{"compound": "AlGa2InO6", "space_group": "R3", "method": "MACE-MPA-0 (machine-learned potential)", "bulk modulus K [GPa]": 184}
{"compound": "LuPtGa2", "space_group": "P4/mmm", "method": "PET-OMat-S (machine-learned potential)", "C44 [GPa]": 43.71, "ν (Hill average)": 0.343, "polycrystalline P-wave velocity [km s⁻¹]": 3.553, "isotropic aggregate VS [km s⁻¹]": 1.736, "θD from elastic constants [K]": 221.2}